| crystal | symmetry | case | method | remark | result |
|---|---|---|---|---|---|
| HfSiC2 | Pmc2_1 | - | evGW0@r2SCAN | - | calculated lowest direct bandgap 0.996 eV |
| LiTlCl4 | C2/m | sheet, 1 layer | MACE-MPA-0+D3(BJ) (machine-learned potential) | - | cleaving energy 0.19 J/m² |
| Na3VBr6(100) surface | C2 | 6.7 Å thick film | PET-OMat-S (machine-learned potential) | doubtful: the cells may differ in a second way, such as a distortion that only some of them made, so their differences needn't come from the stated change | surface formation energy 0.11 J/m² |
| CrCo(001) surface | Pmma | 17.2 Å thick film | DFT-LDA | doubtful: it includes the strain energy of another functional's geometry | surface formation energy 3.56 J/m² |
| CrFe4Rh | F-43m | V_Fe (q = 0), 24-atom host supercell | DFT (PBEsol) | doubtful | mean radial shift ⟨Δr⟩ of the defect's first neighbours (negative if inward) -0.119 angstrom; largest displacement of a host atom 0.138 angstrom |
| BaCaCuBiO5 | P4mm | V_Ca (q = 0), 36-atom host supercell | DFT (r2SCAN) | doubtful | degree of spin polarisation around E_F -14.79 %; total magnetic moment per cell 1.372 Bohr magnetons; largest atomic spin magnetic moment 0.239 Bohr magnetons |
| TiVWMn(110) surface | F-43m | 10.6 Å thick film | DFT (PBEsol) | - | N(E) within ~0.2 eV of E_F 1.169 states/eV per atom |
| CsNa5As2 | P3m1 | - | DFT (r2SCAN) | - | median photon energy of the optical transitions 2.884 eV |
| Sr2Au6AgZn | C2/m | V_Au (q = 0) (site 1 of 2), 30-atom host supercell | BLYP | - | N(E) within ~0.4 eV of E_F 0.352 states/eV per atom |
| Sc2ZrAl6(10-10) surface | P6/mmm | 19.9 Å thick film | r2SCAN+rVV10 | - | calculated energy gap 0.00 eV |
| BeHgZn2Te4 | I-4 | Cu_i (q = 0), 32-atom cell, chemical potentials of the pure elements | DFT (PBEsol) | - | defect formation enthalpy ΔH_f 1.92 eV |
| Pb4SnTe5(100) surface | I4/mmm | 9.1 Å thick film | DFT (r2SCAN) | - | surface formation energy 0.26 J/m² |
| YRu2Ga2C | P4/mmm | Cu substituting for Ru, 1 in 8 | DFT (PBEsol) | - | substitution energy E_sub 1.43 eV |
| LaAuO(101) surface | P4/nmm | 3.5 Å thick film | r2SCAN+D3(BJ)-ATM | - | ionization potential 3.90 eV |
| BaAl2Te4 | P4/nbm | (101) surface, 10.5 Å film | hybrid DFT (HSE06) | doubtful: the cells may differ in a second way, such as a distortion that only some of them made, so their differences needn't come from the stated change | ionization potential 5.75 eV |
| clinopyroxene magnesium metagermanate | C2/c | B_Ge, with 25% boron | DFT-LDA | - | total magnetic moment per cell 1 Bohr magnetons; largest atomic spin magnetic moment 0.730 Bohr magnetons |